First-principles data

Q: What does DFT (PBEsol) give for triclinic Bi₇Pt₁₀O₂₄ in P1, triclinic?
A: The bulk modulus is 131 GPa.

Task: estimate the r2SCAN meta-GGA result for tetragonal NaCuIn₂Te₄ in I-42m, tetragonal.
Answer: bulk modulus 36 GPa